Q: What does DFT-PBEsol give for Ti on Hf's site in a stack of monoclinic HfO2(010) between TiN(001) electrodes with 7.5 more O per nm² (2.9 Å from the electrode's outer plane at interface 1, at a site bonded to 7 O, 9.4×10¹³ per cm²) (remark: one site in one model; only its sign was checked against measurements)?
A: The change in electron barrier height, ΔΦ_B,n (positive = higher EWF) is 0.08 eV.

Q: What does DFT-PBEsol give for aluminum substituted for titanium in a stack of orthorhombic Hf₀.₅Zr₀.₅O₂ sandwiched between TiN(111) electrodes with 5.6 extra oxygen atoms per square nanometer (in the electrode's outer plane at interface 1, at a site bonded to 3 N + 3 O, 6.3×10¹³ per cm²) (remark: one site in one model; the oxide holds a little charge at the Fermi level; only its sign was checked against measurements)?
A: The change in electron barrier height, ΔΦ_B,n (positive = higher EWF) is -0.02 eV.

Task: estimate the DFT-HSE06 result for a C vacancy in a stack of monoclinic HfO2(001) between Ti3AlC(001) electrodes (2.0 Å inside the electrode from interface 1, at a site bonded to 6 Ti, 7.5×10¹³ per cm²) (remark: one site in one model; run without spin; only its sign was checked against measurements).
Answer: change in electron barrier height, ΔΦ_B,n (positive = higher EWF) 0.02 eV

Task: estimate the DFT-PBEsol result for O_N in the TiN(001)/m-ZrO₂(010)/TiN(001) stack (in the electrode's outer plane at interface 1, at a site bonded to 5 Ti, 9.2×10¹³ per cm²) (remark: one site in one model; the oxide holds a little charge at the Fermi level; only its sign was checked against measurements).
Answer: change in electron barrier height, ΔΦ_B,n (positive = higher EWF) -0.06 eV